First-principles data

Calculations on a Ge atom occupying a Fe lattice site (GeFe) in B2 CoFe (Pm-3m) (1 in every 16 substituted) with GGA-PBEsol yield a unit cell dimension a of 2.803 angstrom, an average distance from the dopant site to its 8 nearest neighbors of 2.439 angstrom and a ΔV/V (per-atom volumes) of 0.191 %.